K$_{2}$Cu$_{3}$PSe (R3m) | HSE | computed bandgap 2.42 eV
Bi2Hg2Te3 (P-3m1) | HSE | computed bandgap 0.00 eV